Computed values

With r²SCAN+rVV10, we obtain for an N atom (in a molecule with no bond to the surface; bonded to 2 H and C) of intact adsorbed aniline on (0001) surface of ruthenium with every fcc hollow occupied by one hydrogen atom (at a coverage of 0.99/nm²) a N-H bond distance of 1.01 Å, a N-C bond distance of 1.37 Å and a height above the topmost non-hydrogen atom of the adsorbate-free surface of 3.5 Å.

Calculations on an N atom (bonded to H and 2 C, and to Si of the surface) of intact adsorbed pyrrole on clean (010) face of orthorhombic NiSi (Pnma, shortest axis b) (at a coverage of 0.89/nm²) with r²SCAN+rVV10 (remark: the thin slab distorts; the surface is metastable, as it has a lower form) yield a N-H bond distance of 1.02 Å, a minimum bond distance r_min(N–C) of 1.48 Å, a maximum N–C bond length of 1.54 Å, a N(adsorbate)-Si(surface) bond distance of 2.00 Å and a height above the topmost non-hydrogen atom of the adsorbate-free surface of 1.7 Å.